Simulation summary

Compound & Case & Functional & Remark & ⟨d⟩ of the stretching bonds [Å] & Axial component of the bond's Cartesian interatomic force constant [eV/Å²] \\
\hline
(101) facet of SiO2 (α-cristobalite) terminated by NH2 at an areal density of 4.9 nm⁻² & band of the antisymmetric N-H stretch of weakly hydrogen-bonded NH2 bonded to Hf and Si (one mode per cell) at the reacting site after the step N-H* + HfCl4 → N-HfCl3* + HCl, 1.6 nm² cell & r2SCAN+rVV10 & one of several forms of this termination; the product may have lower forms & 1.020 & 39.3 \\